Calculated properties

Within r2SCAN+U, Ba$_2$FeNbO$_6$ in P6$_3$/mmc is found to have a mean atoms-in-molecules (AIM) charge on Ba of 1.60 e, a mean atoms-in-molecules (AIM) charge on Fe of 1.87 e, a mean atoms-in-molecules (AIM) charge on Nb of 2.83 e and a mean atoms-in-molecules (AIM) charge on O of -1.32 e.

Within r2SCAN meta-GGA, ZrPt5Si in P4/mmm is found to have a mean atoms-in-molecules (AIM) charge on Zr of 1.98 e, a mean atoms-in-molecules (AIM) charge on Pt of -0.69 e and a mean atoms-in-molecules (AIM) charge on Si of 1.47 e.

Within r2SCAN meta-GGA, Sc$_2$Ti$_4$Sn$_3$C$_3$ in C2/c is found to have a mean atoms-in-molecules (AIM) charge on Sc of 1.58 e, a mean atoms-in-molecules (AIM) charge on Ti of 1.51 e, a mean atoms-in-molecules (AIM) charge on Sn of -0.93 e and a mean atoms-in-molecules (AIM) charge on C of -2.14 e.

HfAl7 in Fm-3m was studied in r2SCAN meta-GGA, where its mean atoms-in-molecules (AIM) charge on Hf equals 0.75 e and its mean atoms-in-molecules (AIM) charge on Al equals -0.11 e.

Ba$_2$Zn$_2$O$_2$TeSe in P3m1 was studied in r2SCAN meta-GGA, where its mean atoms-in-molecules (AIM) charge on Ba equals 1.51 e, its mean atoms-in-molecules (AIM) charge on Zn equals 0.86 e, its mean atoms-in-molecules (AIM) charge on O equals -1.38 e, its mean atoms-in-molecules (AIM) charge on Te equals -0.91 e and its mean atoms-in-molecules (AIM) charge on Se equals -1.07 e.

Fe$_2$CrSe$_4$ in P$\bar{1}$ was studied in r2SCAN meta-GGA, where its mean atoms-in-molecules (AIM) charge on Fe equals 1.02 e, its mean atoms-in-molecules (AIM) charge on Cr equals 1.25 e and its mean atoms-in-molecules (AIM) charge on Se equals -0.82 e.

Within r2SCAN meta-GGA, ThRu$_4$P$_{12}$ in Im$\bar{3}$ is found to have a mean atoms-in-molecules (AIM) charge on Th of 2.05 e, a mean atoms-in-molecules (AIM) charge on Ru of 0.06 e and a mean atoms-in-molecules (AIM) charge on P of -0.19 e.

Within r2SCAN meta-GGA, CaRu$_2$GeSi in I4mm is found to have a mean atoms-in-molecules (AIM) charge on Ca of 1.44 e, a mean atoms-in-molecules (AIM) charge on Ru of -0.84 e, a mean atoms-in-molecules (AIM) charge on Ge of -0.22 e and a mean atoms-in-molecules (AIM) charge on Si of 0.45 e.

TeAt$_3$ in C2/m was studied in r2SCAN+rVV10, where its mean atoms-in-molecules (AIM) charge on Te equals 0.15 e and its mean atoms-in-molecules (AIM) charge on At equals -0.05 e.

Sr$_2$Zn$_4$InAl$_3$ in P$\bar{4}$m2 was studied in r2SCAN meta-GGA, where its mean atoms-in-molecules (AIM) charge on Sr equals 1.35 e, its mean atoms-in-molecules (AIM) charge on Zn equals -0.92 e, its mean atoms-in-molecules (AIM) charge on In equals -0.30 e and its mean atoms-in-molecules (AIM) charge on Al equals 0.43 e.

ZnMn$_2$O$_4$ in I4$_1$/a was studied in r2SCAN+U, where its mean atoms-in-molecules (AIM) charge on Zn equals 1.35 e, its mean atoms-in-molecules (AIM) charge on Mn equals 1.82 e and its mean atoms-in-molecules (AIM) charge on O equals -1.25 e.

Within r2SCAN+rVV10, CsRbP$_3$ in Fmmm is found to have a mean atoms-in-molecules (AIM) charge on Cs of 0.77 e, a mean atoms-in-molecules (AIM) charge on Rb of 0.78 e and a mean atoms-in-molecules (AIM) charge on P of -0.51 e.